Computed values

* monoclinic Si4 Ta1 W1 (space group C2/m), neutral V_W, 36-atom cell: GGA-PBEsol density of states within about 0.4 eV of the Fermi level 0.299 states/eV per atom
* Ge1 Te1, 2D slab: PBE0@PBE ionization potential 4.77 eV
* tetragonal Ge5 Pb1 Si4(100) (space group I-4m2), 6.1 Å film: GGA-PBE (remark: doubtful: the cells may differ in a second way, such as a distortion that only some of them made, so their differences needn't come from the stated change) density of states within about 0.2 eV of the Fermi level 0.278 states/eV per atom
* rhombohedral Bi1 O3 Ru1 (space group R3c), neutral Ru_Bi, 30-atom cell: GGA-PBEsol density of states within about 0.4 eV of the Fermi level 0.573 states/eV per atom
* CoSbS (space group P213), Cl substituting for S, 1 in 16: GGA-PBE (remark: doubtful: it includes the strain energy of another functional's geometry) substitution energy 0.96 eV
* monoclinic Bi4 Ge1 Se8 Sn1 (space group Cm): PET-OMAD-S+D3(BJ) (machine-learned potential) (remark: without LO-TO splitting) highest zone-center phonon frequency 196 cm⁻¹
* InGa2Bi3 (space group I-4m2): PET-OMat-S (machine-learned potential) formation energy 0.05 eV per atom
* trigonal Ge3 Si1 Sn2 (space group P3m1): GGA-PBEsol lowest optical phonon at the zone centre (negative if imaginary) 40.14 cm⁻¹
* GaAlO3 (space group Cc), (010) surface, 11.2 Å film: GGA-PBE electron affinity 3.91 eV
* cassiterite (SnO2), (100) facet, 7.2 Å film: GGA-PBEsol mean distance to the nearest neighbour 2.029 Å, distance between the film's outermost nuclei 6.884 Å, shortest distance between two atoms 2.010 Å
* monoclinic Al1 Ga2 In1 O6 (space group Cm): GGA-PBE calculated band gap 2.12 eV
* orthorhombic Mg1 O3 Si1 (space group Imm2), Al_Si (site 1 of 2), 1 in 6: GGA-PBE lattice constant a 2.834 Å, lattice constant b 10.77 Å, lattice constant c 5.893 Å, mean distance from the doped site to its 6 nearest neighbours 1.895 Å, change in volume per atom 1.759 %